DFT results

## 1T-hafnium(IV) telluride, hafnium-site magnesium, 25% Mg doping
LDA (VWN) results
mean density of states in a window of roughly ±0.4 eV centred on E_F: 0.476 states/eV per atom